[r2SCAN] CeRh2Au in P4/mmm: incompressibility = 166 GPa
[r2SCAN] SrZr27Ti26C54 in P-1: cell volume per atom = 11.8 Å³/atom